Compound & Case & Functional & Remark & ¹⁷O quadrupole coupling constant (C_Q) [MHz] \\
\hline
low-density non-crystalline InGaZnO$_4$ (mass density 4.75 g/cm³) & O atom (bonded to 1 In, 1 Ga and 1 Zn; 1.68 Å from the defect) at interstitial H (charge +1; as a hydroxyl; nearest metals In at 2.5 Å, In at 2.5 Å, Zn at 2.6 Å, In at 2.7 Å and In at 2.7 Å) & HSE06 on r²SCAN geometries & such values missed their lab check; a learned potential made the glass & 4.81 \\